PET-MAD-S 1.6 (machine-learned potential) predicts that monoclinic ordered GeS0.5Te0.375Se0.125 in Cm, #8 (remark: doubtful: it includes the strain energy of another functional's geometry) has a mixing enthalpy with respect to Pmn21 Ge2SSe and Pmn21 Ge2STe of 3.527 meV per atom.
PET-OMat-S (machine-learned potential) gives tetragonal ZrGa3 in I4/mmm, #139 a formation enthalpy of -0.5 eV/atom.
DFT-PBE gives a (110) film of CdTe (about 12 Å thick, with Se for the outermost Te) a ⟨dNN⟩ of 2.744 Å, a vertical height h between the lowest and highest atoms of 9.258 Å and a nearest-neighbour distance from a substitution site to the rest of the slab of 2.669 Å.
DFT-HSE06 gives monoclinic ordered Si0.25Ge0.75O2 in C2, #5 (remark: doubtful: it includes the strain energy of another functional's geometry) a mixing enthalpy with respect to P43212 SiO2 and P43212 GeO2 of 7.658 meV per atom.
DFT-PBE gives a neutral In vacancy (site 2 of 2) in trigonal In2Ga3AlSb6 in P3m1, #156 (36-atom supercell, referenced to the pure elements) a formation energy of 1.8 eV.
PBE+D3(BJ) predicts that a neutral Se vacancy (next to 3 W) in WMoSe4 in P-6m2 (under -1.6% of biaxial strain in the (0001) plane, 24-atom cell) has a mean radial displacement of the defect's first coordination shell (positive outward) of -0.078 Å and a largest host-atom relaxation distance of 0.099 Å.
DFT-PBEsol predicts that a (10-10)-oriented surface of trigonal ordered Cs0.5Rb0.5Cl in P-3m1, #164 (t_film = 12.0 Å) has a calculated smallest direct gap of 4.593 eV.
PBE0@PBE gives orthorhombic Sb2Se3 (antimony triselenide) in Pnma, #62 a calculated band gap Eg of 1.8 eV. Measurements on Sb2Se3 (Pnma) find a band gap of 1.15 eV.